[r²SCAN] Ag4Au2La3 [C2/m]: avg. Bader vol. (La) = 22.9 Å^3, avg. Bader vol. (Ag) = 23.9 Å^3, avg. Bader vol. (Au) = 28.1 Å^3
[r²SCAN] Ba2H6Pt [Cmce]: avg. Bader vol. (Ba) = 26.0 Å^3, avg. Bader vol. (Pt) = 23.8 Å^3, avg. Bader vol. (H) = 9.1 Å^3
[r2SCAN+rVV10] ordered Cd0.25Zn0.75Se [P-4m2]: avg. Bader vol. (Cd) = 21.4 Å^3, avg. Bader vol. (Zn) = 14.7 Å^3, avg. Bader vol. (Se) = 31.3 Å^3
[r²SCAN] In2PdRh3Y2 [P3m1]: avg. Bader vol. (Y) = 15.1 Å^3, avg. Bader vol. (Rh) = 21.8 Å^3, avg. Bader vol. (Pd) = 21.6 Å^3, avg. Bader vol. (In) = 19.6 Å^3